Relaxed structures from a DFT study of these cases:
- an O vacancy with added 2 H near the interface of amorphous La2O3 on amorphous SiO2
- an O vacancy near the interface of amorphous La2O3 on amorphous SiO2

They can include metastable forms and reference structures, such as a clean host or a free molecule. Learned potentials proposed many of the starting structures, and made any amorphous part.

A periodic cell (H2La36O123Si35), relaxed in r2SCAN:
196
Lattice="11 0 0 0 11 0 0 0 26.0342" pbc="T T T"
Si 1.388 3.892 0.041
O 4.625 5.746 0.048
La 4.899 10.433 0.104
O 5.76 8.079 0.292
O 0.971 8.197 0.374
La 1.344 0.872 0.474
O 7.421 10.821 0.603
O 9.985 0.435 0.81
La 8.747 2.984 0.764
O 2.752 3.342 0.805
O 0.145 3.301 0.893
La 10.346 6.425 0.877
O 3.011 10.461 1.128
La 2.838 7.005 1.389
O 6.103 3.24 1.504
O 8.795 4.964 2.167
O 5.372 10.538 2.449
O 9.509 8.278 2.533
La 7.246 8.963 2.466
O 0.934 6.089 2.559
La 6.44 5.327 2.699
O 8.597 2.029 2.829
O 1.292 0.941 2.918
O 4.089 5.675 2.931
La 10.051 0.019 3.272
La 2.653 3.77 3.306
La 6.335 1.544 3.373
O 2.793 8.286 3.377
La 3.104 10.617 3.511
O 6.377 7.468 4.015
O 4.016 2.131 4.055
La 9.549 3.869 4.241
La 0.17 7.551 4.168
O 7.927 10.233 4.376
O 6.908 4.058 4.46
O 0.916 3.619 4.843
O 0.403 9.824 4.838
La 4.008 7.091 4.946
O 10.067 1.584 5.024
O 3.496 4.863 5.564
O 9.99 5.803 5.59
O 6.354 1.469 5.7
La 1.187 1.45 5.816
O 1.784 7.303 5.99
La 5.294 3.486 6.116
La 7.379 8.532 6.058
O 2.934 10.723 6.184
La 8.425 0.978 6.46
La 1.361 5.1 6.692
O 5.236 8.201 6.876
La 1.25 9.305 7.063
O 8.8 3.141 7.451
O 7.275 10.283 7.629
O 10.659 0.186 7.712
O 1.484 2.798 7.699
La 8.767 5.64 7.722
O 8.961 7.989 7.707
La 4.807 10.525 7.779
O 6.282 4.903 7.911
O 4.973 2.005 8.242
O 10.879 5.239 8.565
O 2.855 9.063 8.631
O 2.842 5.446 8.831
La 4.549 7.046 9.039
La 10.549 2.794 9.123
La 6.992 3 9.111
La 9.262 9.851 9.13
La 3.17 3.028 9.3
O 8.782 1.339 9.889
O 8.562 4.575 10.036
O 5.079 9.424 9.964
La 1.09 6.033 10.409
O 0.113 8.725 10.455
O 2.581 1.13 10.711
O 1.156 3.658 10.667
La 2.493 9.711 10.821
O 5.983 6.666 11.079
O 3.066 7.321 11.137
O 8.398 9.803 11.355
O 6.588 2.813 11.458
O 4.072 3.844 11.515
La 6.259 8.925 11.741
La 7.869 5.306 12.021
La 8.451 1.216 12.111
Si 5.341 3.284 12.37
La 2.054 2.508 12.47
O 10.713 6.305 12.625
La 10.082 8.725 12.599
La 4.144 6.144 12.792
O 10.95 1.666 12.876
O 1.315 9.585 13.029
O 4.31 10.373 13.1
O 4.705 2.014 13.229
O 8.748 3.43 13.235
O 1.928 4.969 13.19
O 5.849 4.536 13.255
Si 5.55 0.56 13.355
O 8.067 7.497 13.351
Si 0.589 5.625 13.815
O 5.574 7.743 13.924
H 4.066 9.857 13.886
O 9.576 10.799 13.899
Si 10.615 0.958 14.3
Si 7.042 7.739 14.596
Si 1.268 9.765 14.616
Si 9.406 3.573 14.69
O 10.687 4.58 14.674
O 1.076 6.779 14.912
O 1.023 0.355 14.972
O 5.896 0.465 14.968
O 9.939 2.125 15.242
O 2.563 8.936 15.243
H 0.088 9.075 15.191
O 7.332 9.213 15.244
O 3.608 6.381 15.47
O 8.259 4.165 15.69
Si 2.314 7.387 15.74
O 7.317 6.657 15.785
Si 6.669 10.483 15.984
O 5.655 4.737 16.287
Si 7.237 5.175 16.417
Si 4.258 5.426 16.669
O 7.819 0.287 16.794
O 3.098 4.348 17.012
O 5.512 9.976 16.999
O 2.144 7.453 17.349
O 1.007 2.843 17.742
O 4.478 6.421 17.932
O 7.649 5.165 18.001
Si 8.316 1.118 18.073
O 9.927 1.299 18.109
O 7.607 2.572 18.172
Si 2.402 3.507 18.206
Si 3.326 7.438 18.476
O 3.465 2.362 18.611
Si 5.237 9.809 18.567
Si 10.786 2.51 18.76
O 3.938 8.886 18.755
O 9.8 3.794 18.925
Si 8.178 3.918 18.89
O 6.572 9.132 19.22
O 4.913 0.237 19.264
O 7.919 0.364 19.437
O 1.961 4.441 19.467
Si 3.827 1.306 19.779
O 2.739 6.888 19.847
Si 7.664 9.937 20.107
O 0.391 2.115 20.22
O 2.493 0.527 20.26
O 9.094 9.199 20.306
O 7.646 4.018 20.414
Si 2.491 5.481 20.583
O 4.447 2.181 20.999
Si 1.161 0.972 21.083
O 3.881 4.84 21.101
O 0.137 10.742 21.197
O 0.346 8.143 21.27
Si 10.311 9.378 21.383
O 6.913 10.217 21.501
O 1.501 5.866 21.817
Si 4.429 3.54 21.872
Si 7.479 3.785 21.996
Si 1.361 7.427 22.314
O 2.89 8.03 22.285
O 5.906 3.866 22.397
O 1.686 1.52 22.513
O 8.009 2.317 22.475
O 8.196 4.971 22.809
O 9.596 9.415 22.821
Si 6.325 10.091 22.962
O 4.776 9.653 23.101
O 3.523 3.322 23.198
Si 3.9 8.336 23.49
O 6.359 0.543 23.679
Si 2.484 2.168 23.769
O 0.855 7.739 23.814
O 7.195 9.014 23.793
Si 7.575 1.632 23.894
O 4.936 7.161 23.861
O 9.027 7.114 24.016
Si 8.781 8.691 23.985
Si 8.358 5.648 24.268
O 8.812 0.81 24.562
O 1.374 2.962 24.668
O 3.395 1.31 24.791
O 0.992 10.329 24.754
O 7.051 2.732 24.916
O 3.076 8.659 24.866
O 6.923 5.933 25.008
Si 1.366 8.818 24.986
O 9.28 4.868 25.287
Si 5.582 6.806 25.335
O 9.2 9.282 25.428
La 4.894 3.468 25.675
O 1.409 5.467 25.885
Si 8.85 10.819 25.897

A periodic cell (H2La36O123Si35, charge +1, net moment 1 μB), relaxed in r2SCAN:
196
Lattice="11 0 0 0 11 0 0 0 26.0342" pbc="T T T"
La 4.893 10.469 0.038
Si 1.364 3.883 0.059
O 4.613 5.776 0.066
O 5.742 8.119 0.264
O 0.93 8.181 0.331
La 1.317 0.856 0.471
O 7.4 10.818 0.562
La 8.705 2.973 0.748
O 9.962 0.417 0.824
O 2.729 3.344 0.828
O 0.114 3.296 0.911
La 10.324 6.417 0.859
O 3.013 10.467 1.11
La 2.8 7.035 1.382
O 6.068 3.241 1.521
O 8.752 4.977 2.163
La 7.214 8.976 2.435
O 5.375 10.564 2.434
O 0.891 6.103 2.568
O 9.506 8.357 2.602
La 6.414 5.298 2.741
O 8.567 2.018 2.831
O 4.063 5.712 2.943
O 1.25 0.864 2.966
La 10.007 0.001 3.28
La 2.664 3.813 3.304
La 6.315 1.546 3.409
O 2.717 8.304 3.401
La 3.144 10.624 3.469
O 6.374 7.461 3.995
O 3.974 2.146 4.074
La 9.576 3.89 4.193
La 0.149 7.55 4.204
O 7.872 10.277 4.37
O 6.881 3.973 4.512
O 0.923 3.65 4.841
O 10.048 1.63 5.034
La 3.992 7.117 4.952
O 0.26 9.799 5.025
O 3.507 4.897 5.61
O 9.945 5.783 5.619
La 1.183 1.473 5.75
O 6.177 1.327 5.801
La 7.421 8.491 6.024
O 1.76 7.34 6.082
O 2.93 10.703 6.133
La 5.258 3.465 6.181
La 8.372 0.984 6.423
La 1.351 5.094 6.738
O 5.282 8.171 6.817
La 1.279 9.364 7.089
O 8.646 3.075 7.563
O 7.312 10.279 7.626
La 4.891 10.61 7.583
O 1.487 2.764 7.681
O 10.602 0.237 7.781
La 8.729 5.597 7.783
O 8.875 7.927 7.783
O 6.131 4.92 8.032
O 4.934 1.981 8.301
O 10.831 5.171 8.595
O 3.022 9.16 8.666
O 2.81 5.378 8.88
La 4.626 6.871 8.987
La 10.519 2.664 9.094
La 9.227 9.839 9.151
La 6.933 2.969 9.256
La 3.105 2.935 9.367
O 4.9 9.335 9.818
O 8.779 1.341 10.027
O 8.412 4.593 10.116
O 0.109 8.74 10.448
La 1.07 5.982 10.451
O 1.043 3.606 10.702
O 2.424 1.103 10.79
La 2.511 9.728 10.94
O 5.945 6.661 11.082
O 3.053 7.277 11.157
O 8.268 9.783 11.357
O 6.383 2.359 11.564
O 4.006 3.704 11.588
La 6.156 8.875 11.772
La 7.91 5.334 12.125
La 8.37 1.128 12.232
Si 5.266 3.117 12.45
La 1.871 2.52 12.532
La 10.044 8.71 12.592
O 10.543 6.249 12.651
La 4.131 6.069 12.774
O 4.638 10.462 12.751
O 10.963 1.303 13.04
O 1.239 9.409 13.049
O 1.831 5.034 13.13
O 8.806 3.342 13.195
O 5.901 4.424 13.154
O 8.019 7.571 13.293
O 4.57 2.039 13.499
Si 0.489 5.619 13.82
O 5.576 7.677 13.934
H 2.581 0.21 13.989
Si 4.888 0.481 13.967
O 9.283 10.658 13.977
Si 1.74 10.084 14.409
O 6.475 0.369 14.494
Si 10.425 0.688 14.454
Si 7.044 7.695 14.6
Si 9.402 3.459 14.686
O 10.697 4.462 14.664
O 0.916 6.811 14.902
H 4.147 0.297 15.206
O 9.867 2.004 15.271
O 2.502 8.915 15.259
O 0.575 10.846 15.269
O 3.488 6.35 15.361
O 7.375 9.059 15.414
O 8.221 4.039 15.645
O 7.402 6.519 15.654
Si 2.208 7.378 15.695
Si 6.919 10.531 15.852
O 5.611 4.723 16.132
Si 7.205 5.082 16.342
Si 4.215 5.413 16.539
O 8.056 0.305 16.701
O 5.635 10.389 16.846
O 3.093 4.307 16.896
O 2.108 7.381 17.313
O 0.978 2.933 17.747
O 4.492 6.416 17.777
O 7.571 5.114 17.933
Si 8.387 1.12 18.053
O 7.632 2.552 18.127
O 9.983 1.328 18.202
Si 2.397 3.575 18.159
Si 3.385 7.478 18.333
O 3.993 8.956 18.341
Si 5.26 9.945 18.351
O 3.422 2.418 18.617
Si 10.793 2.593 18.802
O 9.763 3.846 18.932
Si 8.139 3.912 18.863
O 6.555 9.189 19.013
O 4.847 0.259 19.208
O 2.02 4.626 19.34
O 7.886 0.365 19.382
Si 3.781 1.329 19.757
O 2.965 7.015 19.803
Si 7.611 9.92 20.009
O 2.444 0.554 20.242
O 0.436 2.254 20.26
O 9.052 9.211 20.254
O 7.586 4.021 20.381
Si 2.579 5.605 20.495
O 4.411 2.182 20.99
Si 1.13 1.029 21.079
O 3.888 4.854 21.074
O 0.036 10.852 21.142
O 0.371 8.262 21.196
Si 10.275 9.444 21.317
O 6.799 10.111 21.389
O 1.54 5.988 21.688
Si 4.403 3.547 21.854
Si 7.452 3.809 21.973
Si 1.369 7.522 22.237
O 2.894 8.13 22.256
O 5.882 3.85 22.395
O 1.669 1.506 22.531
O 8.033 2.365 22.47
O 8.154 5.009 22.781
O 9.587 9.426 22.771
Si 6.326 10.072 22.899
O 3.489 3.344 23.184
O 4.778 9.687 23.169
Si 3.885 8.364 23.491
O 6.417 0.535 23.582
O 0.845 7.775 23.746
O 7.201 8.995 23.725
Si 2.47 2.179 23.768
Si 7.585 1.649 23.865
O 4.898 7.165 23.853
Si 8.785 8.693 23.94
O 9.039 7.116 24.019
Si 8.335 5.662 24.25
O 8.826 0.859 24.57
O 1.36 2.955 24.688
O 3.398 1.333 24.791
O 0.973 10.341 24.757
O 7.004 2.705 24.91
O 3.047 8.663 24.864
O 6.903 5.959 24.994
Si 1.339 8.821 24.951
O 9.238 4.86 25.276
Si 5.561 6.83 25.325
O 9.191 9.3 25.382
La 4.871 3.495 25.665
O 1.379 5.461 25.907
Si 8.84 10.826 25.873

A periodic cell (H2La36O123Si35, charge +1, net moment 1 μB), relaxed in r2SCAN:
196
Lattice="11 0 0 0 11 0 0 0 26.0342" pbc="T T T"
Si 1.365 3.886 0.045
O 4.581 5.775 0.036
La 4.882 10.46 0.047
O 5.727 8.108 0.28
O 0.923 8.195 0.335
La 1.329 0.86 0.474
O 7.408 10.83 0.565
O 9.967 0.45 0.809
La 8.714 2.982 0.756
O 2.735 3.342 0.805
O 0.122 3.297 0.904
La 10.323 6.428 0.875
O 2.998 10.424 1.091
La 2.802 7.049 1.362
O 6.075 3.271 1.516
O 8.764 4.978 2.165
La 7.225 8.99 2.433
O 5.365 10.575 2.417
O 0.901 6.101 2.562
O 9.496 8.32 2.563
La 6.425 5.339 2.734
O 8.562 2.036 2.838
O 1.281 0.912 2.936
O 4.072 5.737 2.919
La 10.017 0.024 3.263
La 2.667 3.846 3.269
La 6.305 1.565 3.373
O 2.682 8.297 3.38
La 3.132 10.598 3.468
O 6.349 7.506 4.003
O 3.993 2.219 4.102
La 9.579 3.9 4.195
La 0.17 7.576 4.181
O 7.886 10.27 4.36
O 6.89 4.062 4.509
O 0.942 3.662 4.811
La 3.971 7.141 4.942
O 0.287 9.849 4.905
O 10.085 1.641 5.015
O 3.514 4.928 5.58
O 9.986 5.787 5.609
O 6.263 1.429 5.715
La 1.236 1.488 5.68
La 7.358 8.527 6.028
O 2.968 10.671 5.998
La 5.25 3.463 6.122
O 1.764 7.349 6.072
La 8.391 0.981 6.392
La 1.377 5.106 6.699
O 5.206 8.147 6.878
La 1.229 9.411 7.055
O 8.689 3.107 7.514
O 1.518 2.746 7.646
O 7.304 10.288 7.602
La 8.773 5.612 7.731
O 8.864 7.937 7.721
La 4.782 10.541 7.684
O 10.543 0.23 7.763
O 6.167 4.976 8.053
O 4.971 1.996 8.276
O 10.864 5.163 8.555
O 2.742 9.779 8.665
O 2.845 5.381 8.842
La 10.547 2.673 9.035
La 4.744 6.79 8.966
La 9.202 9.819 9.102
La 6.969 2.985 9.18
La 3.132 2.945 9.326
O 5.124 9.187 9.824
O 8.777 1.353 9.974
O 8.485 4.608 10.087
La 1.062 5.992 10.39
O 0.025 8.538 10.434
O 1.095 3.579 10.653
O 2.64 1.155 10.874
La 2.657 9.744 10.883
O 3.078 7.265 11.085
O 5.984 6.592 11.19
O 8.354 9.794 11.36
O 6.551 2.688 11.544
O 4.068 3.817 11.561
La 6.24 8.875 11.653
La 7.917 5.262 12.095
La 8.475 1.168 12.16
Si 5.327 3.251 12.428
La 1.959 2.522 12.506
La 10.102 8.672 12.531
La 4.089 6.074 12.701
O 10.574 6.228 12.689
O 10.909 1.532 12.891
O 4.498 10.265 12.877
O 1.326 9.493 13.002
O 1.882 5.016 13.073
Si 5.381 0.505 13.327
O 4.668 1.986 13.311
O 8.743 3.352 13.291
O 5.836 4.505 13.299
O 7.97 7.54 13.353
Si 0.546 5.563 13.805
O 9.555 10.68 13.944
O 5.591 7.833 14.181
Si 10.614 0.824 14.33
O 10.78 4.399 14.641
Si 1.305 9.65 14.591
O 6.265 0.412 14.699
Si 9.449 3.458 14.726
Si 7.189 7.761 14.727
H 4.964 8.366 14.691
O 1.039 6.655 14.948
O 1.04 0.235 14.97
O 2.582 8.793 15.223
H 0.121 8.958 15.157
O 9.955 2.003 15.272
O 3.626 6.303 15.416
O 7.464 9.166 15.458
Si 2.296 7.263 15.739
O 8.353 4.103 15.752
O 7.432 6.584 15.787
Si 6.805 10.55 15.966
O 5.724 4.696 16.253
Si 7.304 5.11 16.442
Si 4.309 5.362 16.622
O 7.88 0.373 16.823
O 5.489 10.21 16.849
O 3.158 4.278 16.959
O 2.163 7.315 17.348
O 1 2.891 17.75
O 4.543 6.384 17.858
O 7.677 5.18 18.023
Si 8.342 1.163 18.149
O 9.95 1.333 18.2
O 7.626 2.61 18.231
Si 2.414 3.529 18.192
Si 3.401 7.408 18.413
Si 5.239 9.882 18.415
O 3.982 8.892 18.508
O 3.436 2.371 18.65
Si 10.815 2.559 18.812
Si 8.199 3.955 18.946
O 9.819 3.833 18.994
O 6.607 9.198 18.99
O 4.883 0.235 19.223
O 2.002 4.557 19.381
O 7.898 0.394 19.489
Si 3.808 1.291 19.792
O 2.928 6.937 19.854
Si 7.634 9.91 20.035
O 9.076 9.197 20.244
O 2.485 0.496 20.274
O 0.466 2.18 20.253
O 7.628 4.085 20.444
Si 2.555 5.529 20.548
O 4.449 2.142 21.017
Si 1.16 0.973 21.096
O 3.888 4.798 21.088
O 0.361 8.195 21.21
O 0.076 10.79 21.16
Si 10.288 9.397 21.329
O 6.791 10.015 21.399
O 1.531 5.926 21.746
Si 4.423 3.508 21.88
Si 7.469 3.826 22.021
Si 1.365 7.476 22.265
O 2.89 8.088 22.265
O 5.894 3.84 22.422
O 1.687 1.479 22.538
O 8.059 2.379 22.483
O 8.151 5.032 22.825
O 9.569 9.397 22.767
Si 6.319 10.058 22.911
O 3.503 3.312 23.199
O 4.766 9.681 23.165
O 6.415 0.545 23.533
Si 3.885 8.349 23.492
Si 2.475 2.155 23.782
O 4.924 7.17 23.847
O 0.835 7.763 23.761
O 7.196 9.016 23.777
Si 7.589 1.641 23.862
Si 8.782 8.7 23.969
O 9.03 7.125 24.067
Si 8.334 5.671 24.295
O 8.825 0.836 24.548
O 1.359 2.945 24.678
O 0.982 10.341 24.739
O 3.4 1.311 24.806
O 7.008 2.688 24.913
O 3.044 8.641 24.862
O 6.901 5.951 25.041
Si 1.337 8.823 24.954
O 9.247 4.859 25.297
Si 5.553 6.827 25.333
O 9.212 9.312 25.397
La 4.879 3.499 25.669
O 1.381 5.462 25.891
Si 8.846 10.838 25.874

A periodic cell (H2La36O123Si35, charge +1, net moment 1 μB), relaxed in r2SCAN:
196
Lattice="11 0 0 0 11 0 0 0 26.0342" pbc="T T T"
Si 1.385 3.888 0.037
O 4.608 5.787 0.042
La 4.917 10.469 0.043
O 5.746 8.119 0.271
O 0.94 8.197 0.315
La 1.342 0.859 0.465
O 7.424 10.811 0.554
O 9.981 0.439 0.81
La 8.736 2.978 0.754
O 2.753 3.352 0.803
La 10.339 6.429 0.843
O 0.14 3.291 0.888
O 3.028 10.434 1.097
La 2.822 7.071 1.361
O 6.076 3.291 1.51
O 8.797 4.961 2.161
O 5.385 10.599 2.427
O 0.932 6.125 2.535
O 9.483 8.293 2.522
La 7.226 9.003 2.48
La 6.445 5.375 2.702
O 8.562 2.017 2.844
O 1.266 0.868 2.915
O 4.093 5.741 2.928
La 10.034 0.01 3.261
La 2.68 3.87 3.268
La 6.287 1.622 3.366
O 2.762 8.31 3.376
La 3.155 10.605 3.45
O 6.357 7.5 4.038
O 3.89 2.128 4.093
La 9.557 3.876 4.208
La 0.122 7.536 4.165
O 7.929 10.21 4.423
O 6.861 4.072 4.454
O 0.925 3.695 4.776
O 0.302 9.793 4.881
O 10.126 1.613 5.03
La 3.971 7.119 4.958
La 1.314 1.507 5.62
O 3.491 4.91 5.59
O 9.932 5.772 5.621
O 6.325 1.48 5.683
O 1.721 7.313 6.004
La 7.361 8.481 6.091
La 5.287 3.499 6.16
O 2.929 10.695 6.185
La 8.406 0.921 6.376
La 1.326 5.104 6.697
O 5.216 8.178 6.919
La 1.202 9.358 7.038
O 1.536 2.737 7.602
O 8.73 3.003 7.57
O 7.25 10.294 7.648
O 10.549 0.158 7.849
La 8.705 5.548 7.78
O 8.824 7.906 7.829
La 4.787 10.515 7.782
O 6.271 4.777 7.949
O 4.969 1.942 8.275
O 10.827 5.118 8.58
O 2.796 8.963 8.642
O 2.801 5.397 8.874
La 10.58 2.558 9.011
La 4.461 7.077 9.054
La 6.978 2.885 9.223
La 9.149 9.822 9.195
La 3.156 2.97 9.272
O 5.008 9.445 10.011
O 8.832 1.318 10.066
O 8.382 4.583 10.125
La 1.039 5.912 10.412
O 0.024 8.751 10.529
O 1.106 3.562 10.626
O 2.503 1.067 10.699
La 2.35 9.655 10.79
O 5.927 6.737 11.16
O 3.02 7.286 11.168
O 4.084 3.694 11.514
O 8.291 9.824 11.487
O 6.432 2.304 11.595
La 6.16 8.948 11.797
La 7.923 5.351 12.106
La 8.489 1.183 12.256
La 1.956 2.477 12.423
Si 5.316 3.123 12.407
La 4.163 6.075 12.739
O 10.612 6.255 12.65
La 10.047 8.709 12.66
O 10.922 1.556 12.956
O 1.892 4.975 13.048
O 1.297 9.558 13.067
O 5.914 4.418 13.156
O 8.78 3.413 13.262
O 8.013 7.517 13.365
O 4.353 10.412 13.431
O 4.546 2.049 13.452
Si 0.582 5.587 13.774
O 5.532 7.801 13.985
H 4.177 9.632 13.994
O 9.563 10.732 14.05
Si 4.807 0.734 14.367
Si 10.625 0.885 14.41
Si 7.014 7.743 14.629
O 6.419 0.537 14.676
Si 9.457 3.538 14.713
O 10.782 4.483 14.656
Si 1.286 9.699 14.659
O 1.095 6.726 14.863
O 1.039 0.283 15.057
O 2.598 8.858 15.236
H 0.123 8.995 15.248
O 9.949 2.09 15.302
O 7.411 9.168 15.328
O 3.635 6.296 15.384
O 8.338 4.188 15.701
Si 2.345 7.298 15.699
O 7.288 6.629 15.776
Si 6.925 10.564 15.928
O 5.702 4.647 16.205
Si 7.259 5.149 16.409
Si 4.305 5.349 16.582
O 8.043 0.297 16.812
O 5.581 10.346 16.823
O 3.148 4.269 16.908
O 2.195 7.321 17.31
O 1.011 2.912 17.757
O 4.559 6.351 17.829
O 7.639 5.172 17.994
Si 8.406 1.149 18.135
O 10.005 1.329 18.247
O 7.674 2.592 18.152
Si 2.432 3.549 18.169
Si 3.446 7.418 18.361
O 4.043 8.9 18.38
Si 5.278 9.921 18.362
O 3.456 2.393 18.628
Si 10.834 2.594 18.829
Si 8.194 3.947 18.899
O 9.817 3.855 18.966
O 6.632 9.224 18.953
O 4.874 0.236 19.21
O 2.048 4.605 19.343
O 7.9 0.419 19.477
Si 3.81 1.307 19.77
O 2.992 6.983 19.823
Si 7.647 9.928 20.013
O 2.476 0.525 20.245
O 9.094 9.225 20.22
O 0.487 2.247 20.279
O 7.624 4.04 20.404
Si 2.6 5.573 20.513
O 4.449 2.155 20.998
Si 1.167 1.008 21.09
O 3.913 4.822 21.077
O 0.068 10.838 21.145
O 0.395 8.245 21.181
Si 10.304 9.43 21.307
O 6.799 10.014 21.377
O 1.56 5.97 21.698
Si 4.435 3.522 21.862
Si 7.483 3.819 21.992
Si 1.391 7.512 22.234
O 2.916 8.12 22.248
O 5.911 3.835 22.403
O 1.715 1.477 22.536
O 8.084 2.385 22.481
O 9.587 9.404 22.745
O 8.161 5.037 22.788
Si 6.344 10.061 22.895
O 3.518 3.325 23.185
O 4.792 9.693 23.167
O 6.448 0.545 23.519
Si 3.904 8.365 23.484
O 0.856 7.781 23.733
Si 2.502 2.162 23.774
O 4.932 7.177 23.84
O 7.219 9.011 23.753
Si 7.612 1.646 23.858
Si 8.806 8.698 23.945
O 9.053 7.122 24.04
Si 8.346 5.67 24.264
O 8.847 0.845 24.553
O 1.385 2.946 24.672
O 1.001 10.351 24.729
O 3.432 1.323 24.799
O 7.02 2.685 24.913
O 3.061 8.655 24.852
Si 1.354 8.83 24.936
O 6.915 5.961 25.012
O 9.249 4.852 25.272
Si 5.572 6.839 25.323
O 9.239 9.312 25.372
La 4.892 3.512 25.653
O 1.395 5.463 25.876
Si 8.864 10.828 25.867

A periodic cell (H2La36O123Si35, charge +2), relaxed in r2SCAN:
196
Lattice="11 0 0 0 11 0 0 0 26.0342" pbc="T T T"
O 4.546 5.809 0.035
La 4.86 10.485 0.002
Si 1.332 3.885 0.056
O 5.708 8.14 0.258
O 0.9 8.191 0.287
La 1.296 0.85 0.461
O 7.38 10.841 0.547
La 8.672 2.982 0.741
O 9.938 0.443 0.823
O 2.708 3.353 0.817
O 0.088 3.287 0.91
La 10.289 6.447 0.85
O 2.98 10.42 1.076
La 2.757 7.065 1.352
O 6.031 3.284 1.543
O 8.72 5.001 2.153
La 7.188 9.009 2.412
O 5.352 10.596 2.408
O 0.837 6.122 2.566
O 9.479 8.388 2.605
O 8.538 2.044 2.846
La 6.405 5.332 2.773
O 4.046 5.768 2.933
O 1.246 0.891 2.963
La 9.977 0.029 3.274
La 2.687 3.865 3.256
La 6.28 1.569 3.397
O 2.602 8.302 3.394
La 3.135 10.592 3.435
O 6.319 7.52 4.007
O 3.947 2.219 4.13
La 9.622 3.917 4.128
La 0.151 7.602 4.195
O 7.834 10.303 4.36
O 6.866 4.025 4.554
O 0.96 3.689 4.794
La 3.928 7.158 4.952
O 0.207 9.87 4.988
O 10.068 1.694 5.057
La 1.251 1.506 5.604
O 3.521 4.953 5.635
O 9.949 5.738 5.645
O 6.152 1.357 5.775
La 7.332 8.509 6.007
O 2.974 10.63 5.957
O 1.725 7.364 6.135
La 5.242 3.455 6.173
La 8.337 0.98 6.383
La 1.354 5.093 6.716
O 5.184 8.12 6.891
La 1.241 9.464 7.075
O 1.478 2.703 7.632
O 7.303 10.274 7.603
La 4.795 10.585 7.616
O 8.506 3.028 7.666
La 8.725 5.55 7.736
O 8.727 7.855 7.77
O 10.436 0.213 7.862
O 6.154 4.94 8.125
O 4.977 1.988 8.354
O 10.806 5.083 8.579
O 2.727 10.045 8.69
O 2.838 5.332 8.885
La 4.766 6.756 8.943
La 10.494 2.595 9.039
La 9.142 9.747 9.101
La 3.059 2.855 9.341
La 6.91 2.964 9.337
O 5.111 9.162 9.831
O 8.707 1.404 10.125
O 8.379 4.55 10.24
La 1.065 5.962 10.38
O 10.973 8.39 10.418
O 1.05 3.52 10.664
La 2.793 9.796 10.884
O 2.663 1.159 10.993
O 3.14 7.241 11.095
O 6.04 6.584 11.246
O 8.392 9.792 11.411
O 4.182 3.656 11.563
La 6.276 8.869 11.646
O 6.125 1.733 12.203
La 8.043 5.347 12.213
La 8.606 1.071 12.298
La 10.179 8.644 12.531
La 1.889 2.536 12.563
La 4.174 6.038 12.632
Si 5.206 3.081 12.659
O 10.577 6.195 12.727
O 4.69 10.44 12.748
O 10.946 1.406 12.973
O 1.935 5.043 12.98
O 1.401 9.511 12.985
O 6.019 4.32 13.213
O 8.791 3.304 13.286
Si 5.298 0.751 13.369
O 8.011 7.624 13.367
O 4.355 2.072 13.73
Si 0.612 5.524 13.782
O 5.615 7.86 14.149
O 9.607 10.59 14.059
Si 10.668 0.736 14.44
O 6.446 0.452 14.497
O 10.916 4.267 14.547
Si 1.38 9.589 14.582
Si 9.524 3.418 14.714
Si 7.207 7.817 14.734
H 4.958 8.328 14.685
O 1.098 6.572 14.952
O 1.091 0.145 15.06
H 0.208 8.85 15.107
O 2.666 8.714 15.166
O 9.988 1.964 15.302
O 3.705 6.24 15.356
O 7.437 9.21 15.491
O 8.477 4.174 15.714
O 7.459 6.607 15.75
Si 2.375 7.189 15.706
Si 6.843 10.656 15.889
O 5.815 4.666 16.188
Si 7.379 5.132 16.416
Si 4.393 5.316 16.579
O 7.917 0.472 16.752
O 5.49 10.428 16.752
O 3.24 4.238 16.915
O 2.247 7.248 17.31
O 1.018 2.938 17.722
O 4.638 6.355 17.796
O 7.731 5.227 17.995
Si 8.364 1.222 18.114
O 9.971 1.377 18.193
O 7.658 2.674 18.189
Si 2.444 3.558 18.161
Si 3.507 7.397 18.348
O 4.057 8.896 18.311
Si 5.256 9.961 18.3
O 3.424 2.393 18.674
Si 10.844 2.604 18.799
Si 8.232 4.003 18.936
O 6.633 9.28 18.857
O 9.849 3.877 18.99
O 4.851 0.241 19.192
O 2.044 4.652 19.291
O 7.885 0.451 19.441
Si 3.792 1.294 19.796
O 3.08 6.976 19.819
Si 7.623 9.956 19.966
O 0.507 2.231 20.234
O 9.066 9.253 20.198
O 2.471 0.493 20.277
O 7.642 4.119 20.426
Si 2.604 5.58 20.491
O 4.442 2.123 21.031
Si 1.153 1.005 21.089
O 3.876 4.78 21.067
O 0.371 8.264 21.15
O 0.034 10.855 21.151
Si 10.274 9.443 21.29
O 6.751 10.009 21.32
O 1.549 5.996 21.653
Si 4.417 3.503 21.874
Si 7.467 3.859 22.005
Si 1.37 7.532 22.2
O 2.892 8.145 22.223
O 5.891 3.85 22.395
O 1.679 1.503 22.535
O 8.073 2.426 22.487
O 9.565 9.391 22.733
O 8.127 5.076 22.813
Si 6.321 10.066 22.849
O 3.507 3.321 23.206
O 4.77 9.709 23.15
O 6.445 0.551 23.469
Si 3.877 8.381 23.462
O 0.834 7.788 23.703
O 7.192 9.014 23.711
Si 7.581 1.665 23.844
Si 2.465 2.172 23.782
O 4.899 7.19 23.831
Si 8.773 8.709 23.939
O 9.024 7.137 24.097
Si 8.305 5.688 24.292
O 8.818 0.886 24.563
O 1.347 2.955 24.685
O 0.953 10.355 24.725
O 3.382 1.321 24.811
O 3.027 8.674 24.829
O 6.957 2.682 24.907
Si 1.319 8.834 24.912
O 6.867 5.965 25.033
O 9.205 4.857 25.295
Si 5.524 6.853 25.32
O 9.187 9.339 25.366
La 4.852 3.53 25.669
O 1.341 5.463 25.912
Si 8.823 10.854 25.864
